Crystal  Symmetry  Theory  Result
HfCrGe2  Pbam  r2SCAN  total magnetic moment per atom 0.00 μB/atom
MgCo2B2  Fddd  r2SCAN  Co 3d PDOS at E_F (states/eV/Co atom) 0.13; B 2p PDOS at E_F (states/eV/B atom) 0.068
Ca2RhPt4Ge3  P-4m2  r2SCAN  formation energy -0.74 eV per atom
Na₃AsF₆  P2₁/c, #14  r2SCAN  computed min. direct gap 5.03 eV